First-principles data

We ran MACE-MPA-0 (machine-learned potential) on NbTa8 in I4/mmm and found that its elastic stiffness coefficient c44 is 31.86 GPa, its frequency of the highest optical mode at Γ in the computed cell is 160.4 1/cm, its polycrystalline Poisson's ratio ν (Hill average) is 0.423, its longitudinal wave speed c_L in a polycrystal is 3.918 km s⁻¹, its transverse sound velocity v_t of the polycrystalline aggregate is 1.431 km s⁻¹ and its Debye temperature derived from elastic moduli is 183.6 K.
When In4Al2N3AsP2 in R3, No. 146 is calculated with DFT (PBEsol), the ΔH_f is -0.10 eV atom⁻¹.